{"formula": "W₃NbC₄", "sg": "P6̄m2", "xc": "r2SCAN", "ρ [g cm⁻³]": 13.46, "⟨dNN⟩ [angstrom]": 2.197, "a-axis lattice constant [angstrom]": 2.942, "unit cell dimension c [angstrom]": 11.39, "average nearest-neighbor distance at the 6-coordinate Nb site [angstrom]": 2.272}
{"formula": "K₂AuCuS₂", "sg": "C2/m", "xc": "r2SCAN", "ρ [g cm⁻³]": 3.855, "⟨dNN⟩ [angstrom]": 2.521, "a-axis lattice constant [angstrom]": 14.31, "lattice parameter b [angstrom]": 4.697, "unit cell dimension c [angstrom]": 5.163, "conventional unit-cell parameter β [degrees]": 91.15}
{"formula": "Ba₃SrTaNbSe₉", "sg": "P3m1", "xc": "HSE06", "ρ [g cm⁻³]": 5.241, "⟨dNN⟩ [angstrom]": 2.707, "a-axis lattice constant [angstrom]": 7.253, "unit cell dimension c [angstrom]": 10.32, "average distance from the Se site to its first coordination shell [angstrom]": 2.588}
{"formula": "BaO₄I₂", "sg": "Ccce", "xc": "r2SCAN", "ρ [g cm⁻³]": 5.041, "⟨dNN⟩ [angstrom]": 1.998, "a-axis lattice constant [angstrom]": 6.553, "lattice parameter b [angstrom]": 14.69, "unit cell dimension c [angstrom]": 6.232, "average distance between I and its 2 nearest neighbours [angstrom]": 1.868}
{"formula": "ZrPtAl", "sg": "P6̄2m", "xc": "PBEsol", "ρ [g cm⁻³]": 9.933, "⟨dNN⟩ [angstrom]": 2.672, "a-axis lattice constant [angstrom]": 7.025, "unit cell dimension c [angstrom]": 3.676, "average nearest-neighbor distance at the 15-coordinate Zr site [angstrom]": 3.151}
{"formula": "Cs₂TaNbO₆", "sg": "Imm2", "xc": "HSE06", "ρ [g cm⁻³]": 5.652, "⟨dNN⟩ [angstrom]": 2.070, "a-axis lattice constant [angstrom]": 7.102, "lattice parameter b [angstrom]": 7.270, "unit cell dimension c [angstrom]": 7.234, "average nearest-neighbor distance at the 12-coordinate Cs site [angstrom]": 3.278}
{"formula": "Ti₃C₂", "sg": "R3̄c", "xc": "r2SCAN", "ρ [g cm⁻³]": 4.658, "⟨dNN⟩ [angstrom]": 2.120, "a-axis lattice constant [angstrom]": 5.284, "unit cell dimension c [angstrom]": 14.83, "average nearest-neighbor distance at the 4-coordinate Ti site [angstrom]": 2.141}
{"formula": "ZnVGe", "sg": "P4/nmm", "xc": "r2SCAN", "ρ [g cm⁻³]": 7.019, "⟨dNN⟩ [angstrom]": 2.540, "a-axis lattice constant [angstrom]": 3.757, "unit cell dimension c [angstrom]": 6.334, "average nearest-neighbor distance at the 9-coordinate Zn site [angstrom]": 2.687}
{"formula": "Ba2AgN", "sg": "R3m", "xc": "r2SCAN", "ρ [g cm⁻³]": 5.677, "⟨dNN⟩ [angstrom]": 2.948, "a-axis lattice constant [angstrom]": 4.037, "unit cell dimension c [angstrom]": 24.65, "average nearest-neighbor distance at the 6-coordinate N site [angstrom]": 2.767}
{"formula": "NaLa₂InTe₄", "sg": "P2/m", "xc": "HSE06", "ρ [g cm⁻³]": 5.283, "⟨dNN⟩ [angstrom]": 3.272, "a-axis lattice constant [angstrom]": 8.016, "lattice parameter b [angstrom]": 4.630, "unit cell dimension c [angstrom]": 8.289, "conventional unit-cell parameter β [degrees]": 108.9}
{"formula": "MoVW₂", "sg": "F4̄3m", "xc": "r2SCAN", "ρ [g cm⁻³]": 14.10, "⟨dNN⟩ [angstrom]": 2.700, "a-axis lattice constant [angstrom]": 6.236, "average nearest-neighbor distance at the 8-coordinate Mo site [angstrom]": 2.700}
{"formula": "stannite Cu₂HgSnSe₄", "xc": "r2SCAN", "ρ [g cm⁻³]": 6.410, "⟨dNN⟩ [angstrom]": 2.473, "a-axis lattice constant [angstrom]": 5.864, "unit cell dimension c [angstrom]": 11.48, "average nearest-neighbor distance at the 4-coordinate Hg site [angstrom]": 2.685, "measured": "density = 6.45 g/cm³ (tetragonal), a = 5.818, c = 11.48 Å (stannite, 300 K)"}
{"formula": "Cs3La3TeS5", "sg": "Cm", "xc": "r2SCAN", "ρ [g cm⁻³]": 4.404, "⟨dNN⟩ [angstrom]": 3.096, "a-axis lattice constant [angstrom]": 7.601, "lattice parameter b [angstrom]": 13.15, "unit cell dimension c [angstrom]": 8.710, "conventional unit-cell parameter β [degrees]": 107.1}
{"formula": "Na₂AgPoF", "sg": "P4/mmm", "xc": "r2SCAN", "ρ [g cm⁻³]": 6.058, "⟨dNN⟩ [angstrom]": 2.502, "average distance between Na and its 2 nearest neighbours [angstrom]": 2.247, "average distance between Ag and its 2 nearest neighbours [angstrom]": 2.592}
{"formula": "MgSc₂HfO₆", "sg": "R3", "xc": "r2SCAN", "ρ [g cm⁻³]": 5.575, "⟨dNN⟩ [angstrom]": 2.048, "a-axis lattice constant [angstrom]": 5.311, "unit cell dimension c [angstrom]": 14.22, "average nearest-neighbor distance at the 6-coordinate Hf site [angstrom]": 2.095}
{"formula": "TaNb₃Ni₄Ga₄", "sg": "P4̄3m", "xc": "HSE06", "ρ [g cm⁻³]": 8.748, "⟨dNN⟩ [angstrom]": 2.466, "a-axis lattice constant [angstrom]": 5.696, "average distance between Ta and its 4 nearest neighbours [angstrom]": 2.466, "average distance between Nb and its 4 nearest neighbours [angstrom]": 2.467}
{"formula": "Ag₂Tl", "sg": "Cm", "xc": "r2SCAN", "ρ [g cm⁻³]": 11.00, "a-axis lattice constant [angstrom]": 11.10, "lattice parameter b [angstrom]": 3.083}
{"formula": "Rb₂PdH₂", "sg": "I4/mmm", "xc": "HSE06", "ρ [g cm⁻³]": 3.819, "⟨dNN⟩ [angstrom]": 2.213, "a-axis lattice constant [angstrom]": 4.344, "unit cell dimension c [angstrom]": 12.88, "average nearest-neighbor distance at the 5-coordinate Rb site [angstrom]": 3.054}
{"formula": "YLu3Co4C4", "sg": "I-42m", "xc": "r2SCAN", "ρ [g cm⁻³]": 8.611, "⟨dNN⟩ [angstrom]": 2.017, "a-axis lattice constant [angstrom]": 5.095, "unit cell dimension c [angstrom]": 13.34, "average distance between Y and its 4 nearest neighbours [angstrom]": 2.490, "average distance between Lu and its 4 nearest neighbours [angstrom]": 2.443}
{"formula": "RbIBr2", "sg": "R-3m", "xc": "r2SCAN", "ρ [g cm⁻³]": 2.825, "⟨dNN⟩ [angstrom]": 2.917, "a-axis lattice constant [angstrom]": 5.589, "unit cell dimension c [angstrom]": 24.26, "average nearest-neighbor distance at the 6-coordinate Rb site [angstrom]": 3.485, "measured": "RbIBr2 (phase not stated): density = 3.84 g/cm³"}
{"formula": "MgTa₂C", "sg": "P6₃/mmc", "xc": "r2SCAN", "ρ [g cm⁻³]": 10.57, "⟨dNN⟩ [angstrom]": 2.400, "a-axis lattice constant [angstrom]": 3.112, "unit cell dimension c [angstrom]": 14.91, "average nearest-neighbor distance at the 3-coordinate Ta site [angstrom]": 2.171}
{"formula": "PdCu₄In", "sg": "F4̄3m", "xc": "r2SCAN", "ρ [g cm⁻³]": 9.740, "⟨dNN⟩ [angstrom]": 2.565, "a-axis lattice constant [angstrom]": 6.870, "average nearest-neighbor distance at the 16-coordinate Pd site [angstrom]": 2.879}
{"formula": "Ba₂Zn₄AlGaPb₂", "sg": "Amm2", "xc": "r2SCAN", "ρ [g cm⁻³]": 7.014, "⟨dNN⟩ [angstrom]": 2.835, "a-axis lattice constant [angstrom]": 6.589, "lattice parameter b [angstrom]": 6.631, "unit cell dimension c [angstrom]": 11.35, "average nearest-neighbor distance at the 5-coordinate Pb site [angstrom]": 2.850}
{"formula": "In₄NPAs₂", "sg": "P4̄m2", "xc": "r2SCAN", "ρ [g cm⁻³]": 5.650, "⟨dNN⟩ [angstrom]": 2.462, "a-axis lattice constant [angstrom]": 4.098, "unit cell dimension c [angstrom]": 11.45, "average distance from the In site to its first coordination shell [angstrom]": 2.477}